First-principles data

orthorhombic W2MoReSe8 [Pmm2], phosphorus atom occupying a selenium lattice site (P_Se) (site 1 of 4), 1-in-16 replacement by vdW-DF (remark: doubtful: it includes the strain energy of another functional's geometry) -> substitution energy 0.64 eV
monoclinic ordered Zr0.5Hf0.5Si [P21/m], gallium atom occupying a silicon lattice site (Ga_Si) (next to 3 Hf, 2 Si and 4 Zr), 1-in-16 replacement by PBEsol -> substitution energy 0.52 eV
WMoSeTe3 [P3m1], Br substituting for Te (site 1 of 3), 1 in 12 by rev-vdW-DF2 (remark: doubtful) -> substitution energy -0.01 eV
cubic BN [F-43m], carbon atom occupying a nitrogen lattice site (C_N), 1-in-27 replacement by PBE+D3(BJ) (remark: doubtful: it includes the strain energy of another functional's geometry) -> substitution energy 4.51 eV